Formula, Symmetry, System, Functional, Remark, Result
β-gallium sesquioxide, -, carbon–magnesium complex (C_O–Mg_Ga), HSE, the host may rearrange around C_O–Mg_Ga(+1); the host may rearrange around C_O(+2), association energy (positive means attraction) for C_O^{••} + Mg_Ga′ -> (C_O-Mg_Ga)^{•} 0.87 eV
rutile MnF2, P42/mnm, "(110) surface, ending in F over Mn2F2, from the bulk band edges", r²SCAN+U, -, ionization energy 6.92 eV
antifluorite dirubidium selenide(110) surface, -, terminated by Rb2Se over Rb2Se, r²SCAN+rVV10, -, offset of occupied surface levels above the VB edge 0.22 eV; tensile surface stress τ averaged over in-plane directions 0.1 N/m
Nb3Au2(103) surface, I4/mmm, terminated by half a plane of Nb over Nb and Au, r²SCAN, -, tensile surface stress τ averaged over in-plane directions 2.0 N/m